Calculated properties

Within SevenNet-l3i5 (machine-learned potential), the yttrium vanadium oxide YVO3 in #221 is found to have a lowest optical phonon at the zone centre (negative if imaginary) of -187.0 cm⁻¹.

the tantalum vanadium nitride Ta2VN3 in #174 was studied in PET-OMat-S (machine-learned potential), where its lowest optical phonon at the zone centre (negative if imaginary) equals 149.6 cm⁻¹.

Y4AuZn in P4/mmm was studied in MACE-MPA-0 (machine-learned potential), where its lowest optical phonon at the zone centre (negative if imaginary) equals 47.20 cm⁻¹.

the cobalt nickel silicide CoNi5Si3 in #119 was studied in PET-OMat-S (machine-learned potential), where its lowest optical phonon at the zone centre (negative if imaginary) equals 124.8 cm⁻¹.

the Hf-Fe-Mg compound HfFeMg4 in #216 was studied in PBEsol (remark: not the ground state), where its lowest optical phonon at the zone centre (negative if imaginary) equals -32.67 cm⁻¹.

Within PBEsol, the Sr-In compound Sr2In in #189 is found to have a lowest optical phonon at the zone centre (negative if imaginary) of 40.03 cm⁻¹.

Within r2SCAN, CaIn3 in Pm-3m is found to have a lowest optical phonon at the zone centre (negative if imaginary) of 75.40 cm⁻¹.

Nb4SiC2P in P-6m2 was studied in PET-OMat-S (machine-learned potential), where its lowest optical phonon at the zone centre (negative if imaginary) equals 106.1 cm⁻¹.